With HSE06 hybrid DFT, we obtain for a film with its surfaces parallel to the (101) planes of Hf2Ni2Ga (about 12 Å thick (on the ordered crystal's own axes), with Pt for the outermost Ni) a density of states within about 0.2 eV of the Fermi energy of 0.475 states/eV per atom.
Calculations on a Si substitutional on Ti in 1T-TiS2 (1 in 9) with r2SCAN50 yield a calculated maximum gap around the Fermi energy of 2.814 eV and a calculated E_LUMO − E_HOMO of 2.814 eV. As measured, undoped TiS2 (C6 (CdI2 type), P-3m1) has an optical gap of 0.7 eV (298 K, near-stoichiometric, slightly Ti-rich).
Calculations on the (001) facet of orthorhombic EuCrO3 (8.0 Å film) with r2SCAN meta-GGA (remark: not the ground state) yield a magnetization M of 1.80 Bohr magnetons per atom.
Calculations on an ultrathin sheet of Ca2FeO3Br (P4/nmm) (1 layer) with r2SCAN+D3(BJ) (remark: not the ground state) yield a workfunction of 4.84 eV.
With WC, we obtain for a neutral interstitial H atom in ordered Mg0.25Cd0.75O (Cmmm) (32-atom cell, from the pure elements) (remark: doubtful: it includes the strain energy of another functional's geometry) an energy of formation of 0.64 eV.
With r2SCAN meta-GGA, we obtain for Hf substituting for Ti in TiMnCu4In2 (P4/mmm) (1 in 4) a substitutional energy of -0.08 eV.
With TASK, we obtain for LiCuIn2S4 (I-4) a calculated maximum gap around the Fermi energy of 1.730 eV and a calculated E_LUMO − E_HOMO of 1.730 eV.
With GAM, we obtain for P substituting for S in Ag2HgGeS4 (I-42m) (1 in 16) (remark: doubtful: it includes the strain energy of another functional's geometry) a substitutional energy of 1.45 eV.
With r2SCAN+SOC, we obtain for neutral Hf on the Ti site (site 1 of 4) in HfTi4NbN6 (P3m1) (48-atom cell) a density of states within about 0.4 eV of the Fermi energy of 0.404 states/eV per atom.
With B3LYP, we obtain for a neutral Zn vacancy defect in RbTlZn2Sb2 (P-3m1) (24-atom cell) (remark: doubtful) a net magnetic moment of the simulation cell (spin only) of 0.498 Bohr magnetons and a maximum atom-resolved spin moment of 0.168 Bohr magnetons.
Calculations on Mn6IrCo (P-6m2) with r2SCAN+rVV10 yield a density of states within about 0.4 eV of the Fermi energy of 1.047 states/eV per atom.
With r2SCAN+SOC, we obtain for InGa2As3 (C2221) (remark: doubtful: it includes the strain energy of another functional's geometry) an enthalpy of formation of -0.42 eV/atom.
With DFT (PBEsol), we obtain for the (001) facet of Nb5Ru6Pd (Immm) (6.4 Å film) a density of states within about 0.2 eV of the Fermi energy of 1.033 states/eV per atom.
Calculations on the (110) facet of TaPd (P4/nmm) (9.3 Å film) with HSE06 hybrid DFT (remark: doubtful: it includes the strain energy of another functional's geometry) yield a specific surface energy of 2.36 J m⁻².
With rVV10, we obtain for In2S3 (Cm) (remark: doubtful) a conduction-band effective mass of 0.13 m_e.
Calculations on the (100) facet of Tl2ZnF4 (I4/mmm) (4.1 Å film) with EV93 yield a conduction band minimum below the vacuum level of 1.94 eV.
Calculations on W2Cr2CN3 (P-6m2) with HSEsol yield a density of states within about 0.4 eV of the Fermi energy of 0.426 states/eV per atom.
Calculations on Pb substituting for Hg (site 2 of 4) in Hg4BiS2Cl5 (P21) (1 in 8) with HSE06 hybrid DFT (remark: doubtful: it includes the strain energy of another functional's geometry) yield a substitutional energy of -0.62 eV.
Calculations on a neutral Sc vacancy defect in ScInGaN3 (Cc) (36-atom cell, from the pure elements) with r2SCAN+rVV10 yield an energy of formation of 9.97 eV.
With HSE06 hybrid DFT, we obtain for Pb substituting for Ru in B2 VRu (Pm-3m) (1 in 16) (remark: doubtful: the cell isn't fully relaxed) a substitutional energy of 3.25 eV.
With r2SCAN meta-GGA, we obtain for Nb3S4 (P63/m) a unit-cell parameter a of 9.618 Å, a c-axis lattice parameter of 3.395 Å, a volumetric mass density of 4.969 g/cm3, a nearest-neighbor distance averaged over all atoms of 2.477 Å and a mean bond length at the Nb site for 8-fold coordination of 2.621 Å. As measured, it has a = 9.581, c = 3.375 Å (hexagonal).
With r2SCAN meta-GGA, we obtain for HgP2 (P43212) (remark: doubtful) a directionally averaged hole effective mass (harmonic mean) of 0.505 m_e.
Calculations on an ultrathin sheet of SnSb3Te6 (Cm) (2 layers) with DFT-LDA yield a workfunction of 5.04 eV.
Calculations on the (110) facet of Ta2SnO6 (C2/m) (3.5 Å film) with HISS+SOC (remark: doubtful: the cell's symmetry or starting geometry may have kept it from a lower structure) yield a conduction band minimum below the vacuum level of 3.59 eV.